First-principles data

We ran PBEsol (partly with r2SCAN force constants) + T-matrix on La$_\text{C}$ in 4H-silicon carbide (P6$_{3}$mc) (4H, h-site C, charge +2, 1 unpaired electron, off-site relaxation of La) (remark: not checked against measurements; the defect's scattering is probably a little low; a charged defect's resonance can depend on the cell's size; leaves out scattering by the defect's spin or reorientation; from a small supercell, whose images affect the defect strongly; sensitive to a small gap between the defect's levels) and found that its lowest resonant phonon-scattering frequency, sharp or broad, from the scattering phase shifts is 2.5 THz.

We ran r2SCAN + T-matrix on P$_\text{In}$ in bixbyite indium(III) oxide (Ia$\bar{3}$) (In position of site symmetry C2, defect charge +2) (remark: not checked against measurements; the defect's scattering is probably a little low; a charged defect's resonance can depend on the cell's size) and found that its lowest resonant phonon-scattering frequency, sharp or broad, from the scattering phase shifts is 2.1 THz.

We ran PBEsol (partly with r2SCAN force constants) + T-matrix on a vacancy on O's site in MgO (Fm-3m) (charge +2) (remark: not checked against measurements; the defect's scattering is probably a little low; a charged defect's resonance can depend on the cell's size; a lower structure may have been missed; this charge state may not be the stable one) and found that its lowest resonant phonon-scattering frequency, sharp or broad, from the scattering phase shifts is 9.6 THz.

We ran r2SCAN + T-matrix on Ba on C's site in C (Fd-3m) (neutral) (remark: not checked against measurements) and found that its lowest resonant phonon-scattering frequency, sharp or broad, from the scattering phase shifts is 5.4 THz.